Simulation summary

A sheet of BiIn2SbTe6 [Pm] (2 layers) was studied in rVV10 (remark: doubtful), where its ionization potential equals 5.0 eV.
The (10-10) surface plane of rhombohedral barium hafnium sulfide [R-3c] (4.1 Å slab) was studied in HSE06, where its ionization potential equals 6.9 eV.
A slab cut parallel to the (10-10) plane of caesium bromide (around 13 angstroms thick, outermost cesium swapped out for rubidium) was studied in PBEsol, where its ionization potential equals 5.1 eV.
Within r2SCAN, the (100) surface plane of tetragonal Cu2SrSiS4 [I-42m] (12.3 Å slab) is found to have an ionization potential of 4.9 eV.
The (010) surface plane of monoclinic YHOS [P21/m] (3.9 Å slab) was studied in SCAN+rVV10, where its ionization potential equals 5.3 eV.
Te_W (q = 0) (12-fold site) in a sheet of WSTe (cell size N_atoms = 36) was studied in r2SCAN, where its ionization potential equals 4.9 eV.
The (100) surface of RbO4Br [Pnma] (4.7 Å film) was studied in r2SCAN, where its ionization potential equals 7.9 eV.
The (10-11) surface plane of trigonal Hf2CN4 [P-3m1] (14.2 Å slab) was studied in PBEsol, where its ionization potential equals 5.6 eV.
The (11-20) surface of Zr3N4 [R-3m] (3.4 Å film) was studied in HISS, where its ionization potential equals 5.0 eV.
The (100) surface plane of orthorhombic bismuth oxysulphide [Pnnm] (3.8 Å slab) was studied in HSE06, where its ionization potential equals 5.5 eV.
Within HISS, the (100) surface of LaSeCl [Pnma] (11.3 Å film) is found to have an ionization potential of 6.6 eV.
Within SG4, a (001) film of Sr2NF (about 13 Å thick, with Br for the outermost F) is found to have an ionization potential of 3.6 eV.